DFT results

Crystal	Case	Method	Remark	Heat of reaction at 298 K (ΔH) [eV]
reaction MoH2Cp2(g) + 4 H2(g) → Mo(s) + 5 C2H4(g)	-	ωB97M-V with measured sublimation enthalpies	this method missed its lab check	-0.51
reaction Rh(MeCp)(chd)(g) + 24 HCOOH(g) → Rh(s) + 36 CO(g) + 39/2 H2(g) + 12 H2O(g)	chd: 1,3-cyclohexadiene	CCSD(T) with measured sublimation enthalpies	-	19.62
reaction RuOF4(g) + 2 HCHO(g) → Ru(s) + CO2(g) + CO(g) + 4 HF(g)	-	CCSD(T) with measured sublimation enthalpies	-	-6.89
reaction Ir(acac)3(g) + 5/8 chd(g) → Ir(s) + 9/8 C6H6(g) + 29/8 CH3CHO(g) + 19/8 CH2CO(g)	acac: acetylacetonate, chd: 1,3-cyclohexadiene	ωB97M-V with measured sublimation enthalpies	this method missed its lab check	3.74
reaction Ni(iPr-dad)2(g) + 1/2 Si2Cl6(g) + 3/2 H2(g) → NiSi(s) + 4 CH3C(CH2)NH2(g) + 2 C2H2(g) + 3 HCl(g)	iPr-dad: 1,4-diisopropyl-1,4-diazabutadiene	ωB97M-V with measured sublimation enthalpies and rev-vdW-DF2's formation energy of the solid	this method missed its lab check	6.10
TaBr5(g) + 5 Al(CH3)3(g) → Ta(s) + 5 Al(CH3)2Br(g) + 5 CH3(g)	-	ωB97M(2) with measured sublimation enthalpies	the same calculation in ωB97M-V missed its lab check	6.40
reaction PtCl2(CO)2(g) + 2/3 Si3H8(g) → PtSi(s) + SiCl2(g) + 2 CO(g) + 8/3 H2(g)	-	ωB97M(2) with measured sublimation enthalpies and rev-vdW-DF2's formation energy of the solid	the same calculation in ωB97M-V missed its lab check	-1.36
reaction Mo(N(CH3)2)4(g) + 8 SiHCl3(g) → MoSi2(s) + 6 SiCl4(g) + 4 CH3NCH2(g) + 6 H2(g)	-	CCSD(T) with measured sublimation enthalpies and rev-vdW-DF2's formation energy of the solid	-	0.29